Simulation summary

DD-PBE0 on HSE06 geometries run on monoclinic HfO2 [#14], aluminum–scandium defect pair (Al_Hf–Sc_Hf), charge -1, spin 1/2, about C1 symmetry, nucleus: Sc with 7 O at 2.04 to 2.76 Å, part of the defect, 2.76 Å from the atom with the most spin (remark: transition-metal guests' couplings missed their lab check; this charge is never the stable one) finished: isotropic component of the ⁴⁵Sc hyperfine interaction = 2.61 MHz, (A∥ − a_iso)/2 for the ⁴⁵Sc nucleus = 2.06 MHz